ωB97M-V//ωB97X-D3(BJ) predicts that gas-phase cleavage of the parent ion ZrCl₂I⁺ into the fragment ion ZrClI⁺ and atomic Cl (remark: not checked against measurements) has a D(0 K) of 4.59 eV.
ωB97M-V//ωB97X-D3(BJ) gives the gas-phase dissociation of the weakly bound complex BH(OH₂)⁻ into B(OH₂) and H⁻ (remark: not checked against measurements; more diffuse functions might bind the anion more) a D(0 K) of 6.48 eV.
ωB97M-V//ωB97X-D3(BJ) predicts that gas-phase cleavage of the parent ion Si(SiCl₃)Cl₂⁺ into the fragment ion Si(SiCl₃)Cl⁺ and atomic Cl (remark: not checked against measurements) has a D(0 K) of 4.38 eV.
ωB97M-V//ωB97X-D3(BJ) predicts that the gas-phase dissociation W(CO)3⁺ → W(CO)2⁺ + CO (remark: not checked against measurements; unsure, as CCSD(T) disagrees; a ground state's spin is unsure) has a D(0 K) of 1.93 eV.